DFT results

compound & space group & case & theory & remark & result \\
\hline
α-quartz SiO$_2$ & No. 154 & sodium–germanium defect pair ($\mathrm{Na_{i}}$–$\mathrm{Ge_{Si}}$), charge 0, spin 1/2, about C1 symmetry, nucleus: O with 1 Si at 1.60 Å, 1 Ge at 1.91 Å and 1 Na at 2.41 Å, 1.91 Å from the atom with the most spin & r2SCAN on HSE06 geometries & this charge is never the stable one & quadrupole coupling eQVzz/h of ¹⁷O 4.05 MHz; net spin on the atom (in its Voronoi cell) 0.177 electrons \\
deprotonation of aqueous [Ru(C$_2$H$_3$N$_3$)$_2$(H$_2$O)$_4$]³⁺ to give [Ru(C$_2$H$_3$N$_3$)$_2$(OH)(H$_2$O)$_3$]²⁺ and H⁺ & - & ligand, in any protonation state: 1,2,4-triazole & PBE0-D3(BJ)/SMD//B3LYP-D4 with 12 explicit outer waters & the same calculation in ωB97M-V/SMD missed its lab check; the method's mean absolute error on like measurements is 2.2 log units & pKa at 25 °C -0.5 \\
β-Si$_3$N$_4$(0001) covered with NH$_2$ (6.0 nm⁻²) and NH (6.0 nm⁻²) & - & band of the scissor of NH2 bonded to Hf and Si (one mode per cell) at the reacting site after the step N-Hf(NH2)(NEtMe)2* + NH3 → N-Hf(NH2)2(NEtMe)* + HNEtMe (earlier: Hf(NEtMe)4 binds at N-H and loses NEtMe as HNEtMe, then NH3 replaces the grafted group's NEtMe with NH2, releasing HNEtMe), supercell cross-section 1.5 nm² & PBEsol & not checked against measurements; the product may have lower forms; rough, from few k-points & infrared intensity (per cell, summed over both in-plane directions) 66 km/mol \\
BCl$_3$ adsorption complex on hydroxylated m-ZrO$_2$(-111) (2.3 terminal OH/nm², 2.3 bridging OH/nm², 2.3 H$_2$O/nm²) & - & non-dissociative adsorption, θ = 0.75 nm⁻² & r2SCAN+rVV10 & a bond of the surface opens & net Bader charge on the adsorbate 0.03 e; vacuum level shift on adsorption 0.41 eV \\